{"compound": "Cs3La3HfS8", "space_group": "R-3m", "method": "r2SCAN+rVV10", "formation energy [eV per atom]": -2.1}
{"compound": "cadmium osmium bromide (CdOsBr6)", "space_group": "C2/m", "method": "r2SCAN+rVV10", "mean Bader charge (Cd) [e]": 1.04, "mean Bader charge (Os) [e]": 1.13, "mean Bader charge (Br) [e]": -0.36}